Simulation summary

- 4H-SiC, carbon interstitial paired with substitutional vanadium on the silicon site, 4H polytype, charge +2, spin 1/2, on the quasi-cubic site of Si, about Cs symmetry, nucleus: C with 3 Si at 1.86 to 1.91 Å and 1 V at 1.89 Å, 1.89 Å from the atom with the most spin, mean of 2 alike: r2SCAN on HSE06 geometries ∫(ρ↑ − ρ↓) dV over the atom's Voronoi cell 0.035 electrons
- HfO2 (Pca21), Sr on Hf's site next to a vacancy of O, charge +1, spin 1/2, on the O site with 3 Hf at a mean 2.10 Å, about C1 symmetry, nucleus: Hf with 8 O at 2.05 to 2.81 Å, 2.81 Å from the atom with the most spin: DD-PBE0 on HSE06 geometries (remark: this charge is never the stable one; the electron may be partly the host's own) ∫(ρ↑ − ρ↓) dV over the atom's Voronoi cell -0.007 electrons